We ran r2SCAN+rVV10 on the reaction O-Zr(C5H5)(NMe2)2* + O3 → O-Zr(NMe2)2(C5H5O3)* (oxidant's insertion; following O-H* + ZrCp(NMe2)3 → O-Zr(C5H5)(NMe2)2* + HNMe2; the grafted Zr is bonded to two O of the surface) on hydroxylated (-111) surface of monoclinic ZrO2, bearing 4.5 bridging OH groups per square nanometre (lateral cell area of 1.33 nm²) (remark: not checked against measurements; an electron probably moves on adsorption; the surface has already gained unpaired spins) and found that its ΔE_ads before reaction (negative if bound) is -1.53 eV.
We ran ωB97M-V//ωB97X-D3(BJ) on gaseous PdBr2 (name: palladium dibromide) and found that its proportion of Br 4p character in the vertically ionised molecular orbital is 76 %, its proportion of Pd 4d character in the vertically ionised molecular orbital is 24 % and its rms radius of the hole orbital for vertical ionization is 1.7 Å.
When the ligand transfer F* + HCOOH → HCOO* + HF, which hands HCOO to the added Al atom (originally bonded to 5 F) on α-AlF3(01-12) decorated with a single added AlF3 unit (A = 1.92 nm² per surface cell) is calculated with transition-state theory on rev-vdW-DF2//r2SCAN+rVV10 (remark: r2SCAN+rVV10 missed its lab check on barriers; a higher saddle may lie on the way; a lower path may exist; the barrier may be largely the molecule's release from another site; the products lie above the transition state), the log10 of the kinetic constant in s⁻¹ for the adsorbed molecule passing over the barrier at 150 °C is -10.0, the log10 of the kinetic constant in s⁻¹ for the adsorbed molecule passing over the barrier at 250 °C is -5.4 and the log10 of the kinetic constant in s⁻¹ for the adsorbed molecule passing over the barrier at 350 °C is -2.4.
When the initial uptake of bis(ethylcyclopentadienyl)ruthenium after the inhibitor (diethylamino)trimethylsilane (100 Pa; a full layer wherever it stays) on bare Cu(111) versus methylated amorphous SiO2 (a model of SiOCH), with 2.8 Si-CH3 and 1.4 OH per nm² (precursor at 10 Pa) is calculated with transition-state theory on r2SCAN+rVV10 (no better than guessing on published processes) (remark: this method missed its lab check on sticking probabilities; first steps on ideal surfaces, not a film's selectivity; one patch of a glass that a learned potential made; the slab may have a lower form; this approach missed its lab check on selectivity; uptake on Cu(111) may be too high), the log10 of the ratio of the uptake rate on Cu(111) to that on SiOCH at 250 °C is 19.8 and the log10 of the ratio of the uptake rate on Cu(111) to that on SiOCH at 350 °C is 16.4.
When the reaction NH3* + O* → NH2* + OH* on Al/Co-terminated CoAl(110) is calculated with RPBE//rev-vdW-DF2 (remark: a lower minimum lies just before the saddle), the activation energy relative to the separately adsorbed reactants is 1.01 eV.
When BCl3 adsorbed on the Mo (110) facet is calculated with detailed balance with unit sticking on rev-vdW-DF2 (remark: this method missed its lab check on binding energies), the log10 k_des (s⁻¹) at 200 °C is -5.8, the log10 k_des (s⁻¹) at 300 °C is -1.9 and the log10 k_des (s⁻¹) at 400 °C is 0.7.
We ran LAK on r2SCAN geometries on an O atom (bonded to 2 In and 2 Ga; to 2 In and 1 Ga without the defect; 3.97 Å from the defect) at interstitial H (charge -1; as a hydroxyl; nearest metals Ga at 2.5 Å, In at 2.6 Å, Ga at 2.7 Å, In at 2.7 Å and In at 3.5 Å) in non-crystalline In-Ga oxide of metal composition In:Ga = 1:2 (remark: such values missed their lab check; a learned potential made the glass; metals trap two of the electrons, and in HSE06 such forms are almost never as stable as charge +1; includes a lasting rearrangement of the glass) and found that its electric quadrupole coupling constant C_Q of the O-17 nucleus is 3.26 MHz.
We ran RPBE//rev-vdW-DF2 on the surface reaction AlH3F(ads) + RuF4(ads) → RuHF4(ads) + AlH2F(ads) on Ru(0001) (remark: only an estimate, as no saddle converged) and found that its activation energy relative to the separately adsorbed reactants is 1.74 eV.
When a Ga atom (bonded to 5 O; 3.38 Å from the defect) at interstitial H (charge +1; as a hydroxyl; nearest metals Ga at 2.4 Å, Ga at 2.5 Å, Ga at 2.8 Å, Ga at 3.3 Å and Ga at 3.3 Å) in amorphous Ga2O3 (a-Ga2O3) is calculated with r2SCAN meta-GGA (remark: not checked against measurements; a learned potential made the glass; includes a lasting rearrangement of the glass; without the cell's charged background, about 0.2 eV higher per unit of positive charge; with the core hole its sign may differ), the initial-state Ga 1s core-level shift (CLS) from the mean Ga binding energy in the defect-free film is -0.28 eV and the Ga 1s BE shift (initial state only, same atom, defective minus pristine) is 0.03 eV.
We ran ωB97M-V//ωB97X-D3(BJ) on the gas-phase reaction Al(CH3)3 + Si(OH)(OSiH3)3 → Al(OSi(OSiH3)3)(CH3)2 + CH4 (second reactant: a molecular model of a lone silanol; surface modeled: silica) (remark: not checked against measurements) and found that its enthalpic barrier at 298 K from infinitely separated reactants along the singlet reaction path is -30.4 kJ/mol.
We ran HSE06 ΔSCF on r2SCAN geometries on the O_i-Al_Zn associate in InGaZnO4 [P2/m, No. 10] (Ga and Zn ordered in rows, charge -1, on the O site with 2 Ga at 1.89 to 1.90 Å and 2 Zn at 1.99 to 2.34 Å, atom: O with 1 Al at 1.76 Å, 1 Ga at 1.79 Å and 1 Zn at 2.04 Å, part of the defect) (remark: such values missed their lab check) and found that its O 1s core-level binding energy shift relative to the average over O sites in the perfect crystal is -1.79 eV.
When nitrogen diffusing interstitially in TiSi [Pnma, No. 62] is calculated with RPBE on rescaled r2SCAN geometries (remark: not checked against measurements), the activation energy for migration along [010] neglecting zero-point energy is 0.94 eV and the ZPE-corrected migration barrier in the [010] direction (ZPE from r2SCAN) is 0.94 eV.
We ran CCSD(T)//PBE0-D3(BJ) on the gas-phase reaction AsH2(OtBu) → AsH + tBuOH (remark: not checked against measurements; the products need a change of spin) and found that its enthalpy of activation, ΔH‡, at T = 298 K for one step is 200.2 kJ/mol.
We ran r2SCAN meta-GGA on an In atom (bonded to 6 O; 3.78 Å from the defect) at interstitial H (charge -1; as H on metal; nearest metals Zn at 1.7 Å, In at 2.0 Å, Ga at 2.5 Å, Zn at 3.0 Å and In at 3.1 Å) in amorphous In-Ga-Zn oxide (In:Ga:Zn = 4:2:3) (remark: such values missed their lab check, which had only other elements; a learned potential made the glass; usually not the lowest form at this charge; includes a lasting rearrangement of the glass) and found that its ¹¹⁵In quadrupolar coupling constant C_Q is 167 MHz and its quadrupolar asymmetry parameter η_Q is 0.56.
We ran rev-vdW-DF2 on dissociation of adsorbed AlF3 into adsorbed AlF2 and an adsorbed F atom on Al-terminated γ-TiAl(110) (remark: this method missed its lab check) and found that its reaction barrier measured from the adsorbed reactant is 0.71 eV and its transition-state energy relative to the gas-phase reactant is -1.47 eV.
When the reaction Ir(C2H4)2(acac)* + H* → Ir(C2H4)2* + Hacac* on Ir(111) (Hacac: acetylacetone (enol), acac: acetylacetonate) is calculated with harmonic transition-state theory on optB88-vdW//rev-vdW-DF2 (remark: the same calculation in rev-vdW-DF2 missed its lab check on barriers; only an estimate, as no saddle converged), the base-10 logarithm of the per-site forward rate constant in s⁻¹ at 200 °C and unit coverages is 10.6, the base-10 logarithm of the per-site forward rate constant in s⁻¹ at 300 °C and unit coverages is 11.2, the base-10 logarithm of the per-site forward rate constant in s⁻¹ at 400 °C and unit coverages is 11.6 and the log10(k_rev/s⁻¹) at 300 °C, per site at unit coverages is 8.1.
We ran r2SCAN+rVV10 on a Pca2_1 HfO2 (101) slab in vacuum (4 cation layers) (P ∥ c, F⁻(ads) on the P+ face and substitutional F_O on the P− face, 1 of each per 36 Å² cell) (remark: not checked against measurements) and found that its polar displacement at the film center normalized to the bulk value (along the bulk polar direction) is 95 %, its magnitude of the cation off-centring relative to the anions, parallel to the surface, at the centre of the film is 0.166 Å and its cation off-centring towards the positive face, measured relative to the anions at the film centre is 0.220 Å.
We ran ωB97M-V/SMD//B3LYP-D4 on the first transition state in the aqueous cleavage of the Si-O bond of Si(OSiH3)2F-OSiH3 (a cluster model of SiO2) by HO2⁻ (keeping its O-O bond) (3 further explicit waters, etchant at 1 mol/L, associative path; at this point: Si-O forms) and found that its Wiberg bond index (WBI) for the Si-O bond to the departing group is 0.73, its intrinsic atomic orbital partial charge on the central silicon atom is 1.97 e, its IAO partial charge of the leaving oxygen atom is -1.01 e and its Wiberg bond order (WBO) of the forming silicon–oxygen bond is 0.13.
We ran ωB97M-V//r2SCAN+rVV10 on the reaction N-H* + Hf(OtBu)4 → N-Hf(OtBu)3* + tBuOH (Hf(OtBu)4 = tetrakis(tert-butoxo)hafnium) at a full inhibitor layer of butanal (bound by butanal → C4H8O*; 0.9 per nm²) on a-Si3N4 with 4.3 NH2/nm² and 4.3 NH/nm² (slab cell with a surface area of 1.16 nm²) (remark: not checked against measurements; an unconfirmed saddle; its edge-sharing tetrahedra may be unusually reactive; one patch of a glass that a learned potential made; the slab has a lower form) and found that its transition-state energy relative to the separated reactants is -1.01 eV and its E_TS(inhibited) − E_TS(uninhibited), each at its best site is 0.06 eV.
When the K_i-Ge_Si associate in α-quartz SiO2 [P3_221, No. 154] (charge +1, atom: Ge with 4 O at 1.72 to 1.76 Å, part of the defect) is calculated with PBEsol ΔSCF on r2SCAN geometries (remark: such values missed their lab check), the Ge 2p core-level shift with respect to Ge_Si in the 0 charge state is 1.03 eV.
We ran harmonic transition-state theory on rev-vdW-DF2 on the reaction Ru(C6H6)(chd)* → Ru(cyclo[CH2CHCHCHCHCH])(C6H6)* + H* on Al-terminated RuAl(100) (chd: 1,3-cyclohexadiene) (remark: this method missed its lab check on barriers; the barrier may be too low, as DFT didn't follow the whole path) and found that its log10 of the forward rate constant in s⁻¹ at 200 °C is 5.3, its log10 of the forward rate constant in s⁻¹ at 300 °C is 6.4, its log10 of the forward rate constant in s⁻¹ at 400 °C is 7.2, its log10(k_rev/s⁻¹) at 300 °C, per site at unit coverages is -5.0 and its log10 of the reaction probability per gas-surface collision at 300 °C is -5.7.
We ran CCSD(T)//ωB97X-D3(BJ) on gaseous IrO2F2 (name: difluorodioxoiridium) (remark: not checked against measurements) and found that its adiabatic ionization energy is 10.55 eV, its vertical electron affinity is 2.72 eV, its AEA is 4.76 eV and its VDE of the anion is 5.47 eV.
We ran r2SCAN on r2SCAN+rVV10 geometries on a surface Ti atom (bonded to 8 Si, and to S of the adsorbate; level with the adsorbate-free surface's top heavy atom) beside intact adsorbed thiophene on pristine C54 TiSi2(001) (surface concentration Γ = 0.64 nm⁻²) (remark: the thin slab distorts; the surface is metastable, as it has a lower form) and found that its initial-state Bader charge of Ti (no core hole) is 1.27 e and its Ti Bader charge (core-hole state, incl. hole charge) is 0.87 e.
When O_i in B4 ZnO (charge +1, spin 1/2, about C1 symmetry, nucleus: Zn with 4 O at 1.91 to 2.07 Å, 2.07 Å from the atom with the most spin, mean of 2 alike) is calculated with HSE06 hybrid DFT (remark: the isotropic part lacks core polarization), the ⁶⁷Zn Fermi contact parameter a is -7.11 MHz and the ⁶⁷Zn dipolar hyperfine coupling T (A∥ = a_iso + 2T) is 1.48 MHz.
We ran DFT (PBEsol) on polar orthorhombic (Pca21) ZrO2 with Ca on 3.12% of the cation sites and compensating vacancies on 1.56% of the O sites (clamped to the polar phase's (001) plane at +1% biaxial strain, in its own lowest orientation, one quasi-random Zr31CaO63 cell) (remark: not checked against measurements) and found that its relative energy with respect to the ferroelectric Pca2_1 film is -5.1 meV per formula unit.
We ran r2SCAN+rVV10 on one NH3 molecule in amorphous SiO2 with one OH group per six Si atoms (Si36O75H6 model) (most stable site in a single supercell, center 2.4 Å from the nearest unperturbed host atom, shortest guest–host distance d(N–H) = 1.62 Å) (remark: not checked against measurements; the glass is a bond-switching model) and found that its incorporation energy E_inc (free-gas reference, negative means bound) is -0.87 eV and its vibrational zero-point contribution to the solution energy E_sol is 0.11 eV.
We ran r2SCAN+rVV10 on t-phase ZrO2 (space group P42/nmc) with 6.25 cation% La and 6.25 cation% Nb (epitaxial constraint: polar phase (001), biaxial strain -2%, orientation of lowest energy for this phase, 1 SQS, Zr28La2Nb2O64) (remark: not checked against measurements) and found that its orientationally averaged ε_∞ is 5.13.
When Zn and V co-doped wurtzite AlN (16.7% and 8.33% of cation sites, respectively) (zero pressure, one Al36Zn8V4N48 SQS) is calculated with r2SCAN+rVV10 (remark: the gap is narrow, which makes responses unsure), the effective polar phonon frequency perpendicular to the c axis is 610 1/cm and the effective polar-mode frequency along the c-axis is 564 1/cm.
We ran r2SCAN+rVV10 on Pca2₁ Hf0.75Zr0.25O2 with an uncompensated oxygen-vacancy concentration of 4.69% of the O sublattice (zero pressure, single Hf24Zr8O61 SQS realization, uniform (no nucleation or domain walls) switching via Pbcm with through-plane O displacement past the cations) and found that its mean anion–cation relative displacement is 0.680 Å and its path-averaged effective charge of an anion is -2.10 e.
When the etch step (*Ge)SiH3 → *GeH + SiH2(g) (SiH2 leaving; once the site has reacted with 2 H2) on (100) surface of Si0.5Ge0.5 in the 2×1 reconstruction with one H at each end of every dimer (Si center with initial d(Si–H) = 1.48, 1.48, 1.49 Å and d(Si–Ge) = 2.39 Å, breaking both the 1.48 and 2.39 Å bonds, cell area 1.22 nm²) is calculated with HSE06-D3(BJ)//r2SCAN+rVV10 with a CCSD(T) cluster correction (remark: r2SCAN+rVV10 missed its lab check on desorption; may include the relief of strain in an etched pit; one random arrangement of the alloy), the reaction energy (products separated) is 2.80 eV.
When indiffusion of atomic oxygen at the aluminum/scandium-terminated Al3Sc(111) surface (O coverage 1.1 atoms/nm², from the most stable surface site to the most stable subsurface site up to 2.15 Å deep) is calculated with BEEF-vdW on rescaled rev-vdW-DF2 geometries (remark: not checked against measurements), the overall activation energy (no ZPE) is 1.63 eV.
When an In atom (neighbours O at 2.08, 2.12, 2.18, 2.20, 2.23 and 2.37 Å; nearest metal Zn at 3.15 Å; 2.9 Å from the defect) at interstitial H (charge +1; as a hydroxyl; nearest metals In at 2.4 Å, In at 2.8 Å, In at 2.8 Å, In at 2.9 Å and Ga at 3.0 Å) in a-In–Ga–Zn–O with cation ratio In:Ga:Zn = 4:1:1 is calculated with r2SCAN ΔSCF (remark: not checked against measurements; a learned potential made the glass; without the cell's charged background, about 0.2 eV higher per unit of positive charge), the ΔBE(In 3d) relative to the In mean in the defect-free film is -0.14 eV.